Simulation summary

At the PBE0-D3(BJ) level, gaseous [SnMe2]2 shows a minimum Sn-C distance from the central atom to a ligand of 2.160 Å, a r_max(Sn–C), central atom to ligand of 2.198 Å, a partial charge on the central Sn from IAO population analysis of 0.82 e, a q(Sn) of the central atom from Bader analysis of 1.07 e and an internuclear distance between the central atoms of 2.877 Å. At the PBEsol (partly with r²SCAN force constants) + T-matrix and Boltzmann transport level, H incorporated on the As sublattice in cubic boron arsenide (charge q = 0, with off-site relaxation of H, n_def = 1×10²⁰ cm⁻³) (remark: the same calculation in r2SCAN missed its lab check; from a small supercell, whose images affect the defect strongly) shows a k_L (T = 200 K) of 133 W/m-K, a k_L (T = 400 K) of 81.9 W/m-K and a k_L (T = 600 K) of 65.2 W/m-K. According to PW6B95-D3(BJ)//ωB97X-D3(BJ), the product complex of the gas-phase reaction Al(CH3CH(CH3)O)(CH3)2 + Si(OCH3)(OSiH3)3 → Al(CH3CH(CH3)O)(CH3O)(CH3) + Si(CH3)(OSiH3)3 (singlet; second reactant: a molecular model of a methoxy group; surface modeled: silica) (remark: not checked against measurements) has a ΔH_298 with respect to the isolated reactants of -143.4 kJ mol⁻¹. At the ωB97M-V/SMD//B3LYP-D4 level, the second intermediate in the aqueous cleavage of the Ge-H bond of Ge(OH)3-H by F⁻ (3 further explicit waters, etchant at 1 mol/L, associative path; at this point: with the bond broken and a new group on the center) shows a q_IAO(central Ge) of 1.81 e, an IAO charge q(H) of the leaving atom of -0.51 e and a Wiberg bond order of the new Ge–F bond of 0.60.